{"formula": "Sc4NiCu2Al", "sg": "R-3m", "xc": "r²SCAN", "elastic stiffness constant C11 [GPa]": 150, "elastic stiffness constant C12 [GPa]": 81.3, "elastic stiffness constant C13 [GPa]": 54.2, "elastic stiffness constant C33 [GPa]": 181, "elastic stiffness constant C44 [GPa]": 43.2, "elastic stiffness constant C14 [GPa]": -10.3}
{"formula": "Zr6MnAg", "sg": "I4/mmm, no. 139", "xc": "r²SCAN", "elastic stiffness constant C11 [GPa]": 142, "elastic stiffness constant C12 [GPa]": 66.5, "elastic stiffness constant C13 [GPa]": 81.9, "elastic stiffness constant C33 [GPa]": 105, "elastic stiffness constant C44 [GPa]": 55.1, "elastic stiffness constant C66 [GPa]": 33.0}
{"formula": "CaBi2PdO6", "sg": "R3, no. 146", "xc": "r²SCAN", "elastic stiffness constant C15 [GPa]": -18.0}
{"formula": "Ca2AlTiSi2O9F", "sg": "P1, no. 1", "xc": "r²SCAN", "elastic stiffness constant C24 [GPa]": 36.9, "elastic stiffness constant C25 [GPa]": 10.8, "elastic stiffness constant C26 [GPa]": -21.6, "elastic stiffness constant C34 [GPa]": -0.3, "elastic stiffness constant C35 [GPa]": 3.6, "elastic stiffness constant C36 [GPa]": -4.2}
{"formula": "NiSe (nickel monoselenide)", "sg": "R3m, no. 160", "xc": "r²SCAN", "elastic stiffness constant C11 [GPa]": 151, "elastic stiffness constant C12 [GPa]": 31.1, "elastic stiffness constant C13 [GPa]": 34.4, "elastic stiffness constant C33 [GPa]": 163, "elastic stiffness constant C44 [GPa]": 40.7, "elastic stiffness constant C14 [GPa]": -5.8}
{"formula": "PdAgZn4", "sg": "C2/m, no. 12", "xc": "r²SCAN", "elastic stiffness constant C46 [GPa]": -0.2}
{"formula": "Ta2IrTe6", "sg": "C2/m, no. 12", "xc": "r2SCAN+rVV10", "elastic stiffness constant C44 [GPa]": 47.9, "elastic stiffness constant C55 [GPa]": 30.8, "elastic stiffness constant C66 [GPa]": 18.3, "elastic stiffness constant C15 [GPa]": 8.0, "elastic stiffness constant C25 [GPa]": 4.2, "elastic stiffness constant C35 [GPa]": 27.6}
{"formula": "Mg6Ni", "sg": "P-1, no. 2", "xc": "r²SCAN", "elastic stiffness constant C24 [GPa]": 15.8, "elastic stiffness constant C25 [GPa]": 6.8, "elastic stiffness constant C26 [GPa]": -14.9, "elastic stiffness constant C34 [GPa]": -15.2, "elastic stiffness constant C35 [GPa]": -15.9, "elastic stiffness constant C36 [GPa]": -5.0}
{"formula": "Nb3CrB7", "sg": "Cmcm", "xc": "r²SCAN", "elastic stiffness constant C11 [GPa]": 544, "elastic stiffness constant C12 [GPa]": 141, "elastic stiffness constant C13 [GPa]": 153, "elastic stiffness constant C22 [GPa]": 559, "elastic stiffness constant C23 [GPa]": 151, "elastic stiffness constant C33 [GPa]": 559}
{"formula": "Ca2PtCu", "sg": "P21/m, no. 11", "xc": "r²SCAN", "elastic stiffness constant C46 [GPa]": -0.3}
{"formula": "CoGa3", "sg": "Cmcm, no. 63", "xc": "r²SCAN", "elastic stiffness constant C11 [GPa]": 127, "elastic stiffness constant C12 [GPa]": 88.7, "elastic stiffness constant C13 [GPa]": 91.2, "elastic stiffness constant C22 [GPa]": 260, "elastic stiffness constant C23 [GPa]": 76.1, "elastic stiffness constant C33 [GPa]": 141}
{"formula": "La4PdO7", "sg": "C2/m, no. 12", "xc": "r²SCAN", "elastic stiffness constant C11 [GPa]": 241, "elastic stiffness constant C12 [GPa]": 119, "elastic stiffness constant C13 [GPa]": 87.6, "elastic stiffness constant C22 [GPa]": 267, "elastic stiffness constant C23 [GPa]": 65.5, "elastic stiffness constant C33 [GPa]": 152}
{"formula": "SnTe3", "sg": "P4/nmm, no. 129", "xc": "r2SCAN+rVV10", "elastic stiffness constant C11 [GPa]": 75.7, "elastic stiffness constant C12 [GPa]": 57.4, "elastic stiffness constant C13 [GPa]": 32.4, "elastic stiffness constant C33 [GPa]": 60.5, "elastic stiffness constant C44 [GPa]": 3.4, "elastic stiffness constant C66 [GPa]": 50.0}
{"formula": "Sc2Sn5", "sg": "Pmmn, no. 59", "xc": "r²SCAN", "elastic stiffness constant C44 [GPa]": 39.3, "elastic stiffness constant C55 [GPa]": 33.7, "elastic stiffness constant C66 [GPa]": 60.4}
{"formula": "LaAgSi2", "sg": "Cmcm, no. 63", "xc": "r²SCAN", "elastic stiffness constant C11 [GPa]": 154, "elastic stiffness constant C12 [GPa]": 66.3, "elastic stiffness constant C13 [GPa]": 48.6, "elastic stiffness constant C22 [GPa]": 173, "elastic stiffness constant C23 [GPa]": 65.8, "elastic stiffness constant C33 [GPa]": 150}
{"formula": "ZrTiN2", "sg": "I41/amd", "xc": "r²SCAN", "elastic stiffness constant C11 [GPa]": 561, "elastic stiffness constant C12 [GPa]": 125, "elastic stiffness constant C13 [GPa]": 127, "elastic stiffness constant C33 [GPa]": 567, "elastic stiffness constant C44 [GPa]": 141, "elastic stiffness constant C66 [GPa]": 140}
{"formula": "Ba8Au3Zn", "sg": "R-3m, no. 166", "xc": "r2SCAN+rVV10", "elastic stiffness constant C11 [GPa]": 21.9, "elastic stiffness constant C12 [GPa]": 9.7, "elastic stiffness constant C13 [GPa]": 8.0, "elastic stiffness constant C33 [GPa]": 13.6, "elastic stiffness constant C44 [GPa]": 5.1, "elastic stiffness constant C14 [GPa]": 1.1}
{"formula": "Ca3Cu4Si4", "sg": "Immm, no. 71", "xc": "r²SCAN", "elastic stiffness constant C11 [GPa]": 168, "elastic stiffness constant C12 [GPa]": 35.8, "elastic stiffness constant C13 [GPa]": 65.2, "elastic stiffness constant C22 [GPa]": 120, "elastic stiffness constant C23 [GPa]": 55.3, "elastic stiffness constant C33 [GPa]": 156}
{"formula": "DyAsTe", "sg": "Pnma, no. 62", "xc": "r²SCAN", "elastic stiffness constant C11 [GPa]": 127, "elastic stiffness constant C12 [GPa]": 54.2, "elastic stiffness constant C13 [GPa]": 37.8, "elastic stiffness constant C22 [GPa]": 131, "elastic stiffness constant C23 [GPa]": 37.3, "elastic stiffness constant C33 [GPa]": 121}
{"formula": "Ca2GeSe4", "sg": "Pnma", "xc": "r2SCAN+rVV10", "elastic stiffness constant C11 [GPa]": 45.5, "elastic stiffness constant C12 [GPa]": 31.3, "elastic stiffness constant C13 [GPa]": 26.0, "elastic stiffness constant C22 [GPa]": 58.0, "elastic stiffness constant C23 [GPa]": 30.3, "elastic stiffness constant C33 [GPa]": 78.3}
{"formula": "Sr4PtZr3O12", "sg": "P-1, no. 2", "xc": "r²SCAN", "elastic stiffness constant C45 [GPa]": -0.5, "elastic stiffness constant C46 [GPa]": 3.0, "elastic stiffness constant C56 [GPa]": 2.7}
{"formula": "Bi6MgNb3O18", "sg": "P1, no. 1", "xc": "r²SCAN", "elastic stiffness constant C11 [GPa]": 167, "elastic stiffness constant C12 [GPa]": 24.0, "elastic stiffness constant C13 [GPa]": 55.6, "elastic stiffness constant C22 [GPa]": 142, "elastic stiffness constant C23 [GPa]": 36.3, "elastic stiffness constant C33 [GPa]": 107}
{"formula": "Cs3ScSb2", "sg": "Ibam", "xc": "r2SCAN+rVV10", "elastic stiffness constant C44 [GPa]": 5.3, "elastic stiffness constant C55 [GPa]": 6.3, "elastic stiffness constant C66 [GPa]": 4.1}
{"formula": "BaCaPt2Sn4", "sg": "Amm2", "xc": "r²SCAN", "elastic stiffness constant C11 [GPa]": 96.7, "elastic stiffness constant C12 [GPa]": 72.2, "elastic stiffness constant C13 [GPa]": 36.4, "elastic stiffness constant C22 [GPa]": 125, "elastic stiffness constant C23 [GPa]": 41.7, "elastic stiffness constant C33 [GPa]": 64.5}